Sn3Co2Y3(010) slab (C2/m), thickness t = 10.8 Å | HSE12s | vacuum work function 4.3 eV